Simulation summary

DFT (PBEsol) run on hexagonal CdS, +2.4% biaxial strain in the (11-20) plane, other dimensions held finished: mean distance to the closest neighbouring atom = 2.562 Å, shortest Cd–neighbor distance in the first coordination shell = 2.562 Å, longest Cd bond length in the first coordination shell = 2.576 Å